DFT results

Q: What does r2SCAN give for Ag substituting for Zn in SrPtCuZn (space group R3m) (1 in 8)?
A: The electronic density of states near the Fermi level (within about 0.4 eV) is 0.357 states/eV per atom.

Task: estimate the r2SCAN+SOC result for the point defect Ge_C in tantalum molybdenum carbide TaMoC2 (space group P-3m1) (1 out of 18).
Answer: electronic density of states near the Fermi level (within about 0.4 eV) 0.502 states/eV per atom